DFT results

crystal  space group  case  functional  result
rubidium aluminate  Fd-3m  -0.8% equibiaxial strain in (111)  PBE+D3  theoretical direct gap E_g,dir 3.457 eV
TiSi3O8  Fmm2  -  DFT (PBEsol)  cell volume per atom 19.4 Å³/atom
CdMgCl4  -  nanosheet  hybrid DFT (HSE06)  CBM depth below vacuum 3.49 eV
hcp Cd  P63/mmc  -  WC  basal-plane ρλ 12.60 10⁻¹⁶ Ω m²; bulk resistivity × MFP, c direction 10.95 10⁻¹⁶ Ω m²
CdGeSb2Se5  P3m1  -0.5% equibiaxial strain in (0001)  rev-vdW-DF2  cell volume per atom 25.2 Å³/atom
Co7Sn4  P-6m2  -  DFT (r2SCAN)  net magnetization 0.80 μ_B/atom
manganese selenide  P63/mmc  +1% strain applied along the [0001] axis  DFT (PBEsol)  min. optical phonon freq. at Γ (imag. as negative) 99.83 1/cm
RuZrSi  P-62m  (11-20)-plane biaxial strain: +3%, cell clamped out of plane  PET-MAD-S 1.6 (machine-learned potential)  E_strained − E_unstrained 34.36 meV/atom; mean in-plane stress σ_∥ (positive = tensile) 11.01 GPa